Crystal & Space group & System & Functional & Remark & Inverse-square step repulsion constant A (A/w² contribution to the step energy per length at separation w) [meV Å] \\
\hline
TiN (titanium nitride) & Fm$\bar{3}$m, No. 225 & close-packed step with a square microfacet (A-step) on the Ti termination of the (111) surface, single-layer height, without reconstruction & LDA on rescaled PBEsol geometries & not checked against measurements; the unreconstructed terrace may be unstable against steps; not resolved from the numerical error & -411 \\